First-principles data

r²SCAN predicts that Nb2MoAl9 (space group Fmmm) has a volume of 15.5 A^3/atom. HSE03 predicts that TiYN₂ (space group R3̄m) has a calculated energy band gap of 0.00 eV. HSE06@PBE predicts that PdK₂S₂ (space group Immm) has a calculated energy band gap of 2.21 eV. Experimentally, unstrained TlCsO2 (α-NaFeO2 type, R-3m) has a = 3.39, c = 20.8 Å. r²SCAN gives TlCsO₂ (space group R3̄m) (under biaxial strain of -2.25% in the (0001) plane) a cell parameter a of 3.471 angstrom, a unit-cell edge length c of 20.39 angstrom, a mass density of 8.643 g/cm³, a mean nearest-neighbour (NN) spacing of 2.492 angstrom, a shortest Tl–neighbor distance in the first coordination shell of 2.326 angstrom and a longest Tl bond length in the first coordination shell of 2.326 angstrom. WC gives W₂TaHfSi₂ (space group Fmm2) a N(E) within ~0.2 eV of EF of 0.727 states/eV per atom. r²SCAN gives CuCsSe (space group Cmcm) (-2.4% strain applied along the [100] axis) a calculated energy band gap of 1.82 eV. LDA gives Pb₄MgSSe₄ (space group R3m) a volume of 32.2 A^3/atom. WC gives RuRb₄O₄ (space group C2/m) a maximum local spin moment of 1.253 μB.